{"formula": "hexagonal gallium nitride", "case": "phosphorus-beryllium pair (PN–BeGa), charge 0, spin 1/2, about Cs symmetry, nucleus: Ga with 4 N at 1.94 to 1.95 Å, 4.77 Å from the atom with the most spin, mean of 2 alike", "xc": "HSE06 hybrid DFT", "quadrupole coupling eQVzz/h of ⁶⁹Ga [MHz]": 3.22, "field-gradient asymmetry η": 0.69, "net spin on the atom (in its Voronoi cell) [electrons]": 0.007, "net s spin on the atom (in its PAW sphere) [electrons]": 0.001, "net p spin on the atom (in its PAW sphere) [electrons]": 0.006, "net d spin on the atom (in its PAW sphere) [electrons]": 0.003}
{"formula": "β-gallium oxide", "sg": "No. 12", "case": "indium-calcium pair (InGa–CaGa), charge 0, spin 1/2, on the Ga site with 6 O at a mean 2.00 Å and the Ga site with 6 O at a mean 2.00 Å, about C1 symmetry, nucleus: Ga with 4 O at 1.81 to 1.90 Å, 1.9 Å from the atom with the most spin", "xc": "r2SCAN on HSE06 geometries", "quadrupole coupling eQVzz/h of ⁶⁹Ga [MHz]": 31.8, "net spin on the atom (in its Voronoi cell) [electrons]": -0.006}
{"formula": "IGZO", "sg": "No. 10", "case": "tungsten-magnesium pair (WIn–MgZn), Ga and Zn ordered in rows, charge +2, spin 1/2, on the In site with 6 O at a mean 2.19 Å, about C1 symmetry, nucleus: Ga with 5 O at 1.85 to 2.11 Å, 3.63 Å from the atom with the most spin", "xc": "r2SCAN on HSE06 geometries", "remark": "sensitive to the k-mesh", "quadrupole coupling eQVzz/h of ⁶⁹Ga [MHz]": 20.9, "net spin on the atom (in its Voronoi cell) [electrons]": 0.003}